[PET-OMat-S (machine-learned potential)] HgAgNaSiSeTe3 (P1) (remark: doubtful: the cell and its end members may not have kept one structure): energy of mixing from Ag2HgSiSeTe3 and Na2HgSiSeTe3 in the Cm structure = 10.05 meV/atom